Computed values

Ca2CuZn3 (R-3m) by DFT-HSE06 → min. optical phonon freq. at Γ (imag. as negative) 90.21 1/cm
trigonal cesium bismuth bromide, -3% biaxial strain in the (0001) plane by GW (G₀W₀@r2SCAN) (remark: doubtful: the step to a band edge, which was taken from another method's bands, may not hold here) → calculated Eg 4.20 eV; vs lab value: unstrained Cs3Bi2Br9 (P-3m1): band gap = 2.5 eV
Hf2Ge (I4/mcm), +1% uniaxial strain along [110], other dimensions held by DFT-PBEsol (remark: without LO-TO splitting) → highest Γ-point phonon frequency 256 1/cm
Hg₂MgZn₃S₆ (Cm, monoclinic) by DFT-r2SCAN → calculated smallest direct gap 1.266 eV
Na₃Ag₃Sb₂ (R3̄m, rhombohedral), +1% uniaxial strain along [0001] by DFT-PBEsol → strain energy 0.326 meV/atom, σ (uniaxial, tension positive) 0.414 GPa
Cs₄BiSb₃N₄ (Cm, monoclinic) by DFT-HSE06 (remark: doubtful: it relaxed to a cell whose proportions differ from the given one's by over 8%) → density of states within about 0.4 eV of the Fermi energy 0.526 states/eV per atom, enthalpy of mixing ΔH_mix from the C2/m end members CsBiN and CsSbN -1.061 meV/atom
ordered Ge₀.₅Si₀.₅O₂ (Cmmm, orthorhombic), +4.5% shear strain between [001] and [100] by DFT-PBEsol → min. optical phonon freq. at Γ (imag. as negative) 178.8 1/cm, directionally averaged lattice thermal conductivity κL at room temperature 46.91 W m⁻¹ K⁻¹, average lattice thermal conductivity of the isotopically pure crystal at room temperature 49.11 W m⁻¹ K⁻¹
ordered RbCaAs₀.₅Sb₀.₅ (P4mm, tetragonal) by DFT-HSE06 → calculated Eg 2.06 eV
ordered AlTlS₀.₅Se₁.₅ (P3m1, trigonal), -3% biaxial strain in the (0001) plane by PET-OMat-S (machine-learned potential) → min. optical phonon freq. at Γ (imag. as negative) 26.25 1/cm
Hf₃Sc₃Ru₄Ga₂ (I4/mmm, tetragonal) by DFT-r2SCAN → density of states within about 0.4 eV of the Fermi energy 0.280 states/eV per atom, highest zone-center phonon frequency of the computed cell 291.0 1/cm, enthalpy of mixing ΔH_mix from the P4/mmm end members Sc₃Ru₂Ga and Hf₃Ru₂Ga -63.05 meV/atom
Hf₂SnSb₃ (P4̄m2, tetragonal), +0.75% biaxial strain in the (100) plane by N12 → density of states within about 0.2 eV of the Fermi energy 0.341 states/eV per atom, strain energy 1.205 meV/atom, mean biaxial stress (tension positive) 1.250 GPa
rhombohedral bismuth(III) telluride, -3% uniaxial strain along [11-20] by HSE06+D3(BJ) → min. optical phonon freq. at Γ (imag. as negative) 44.05 1/cm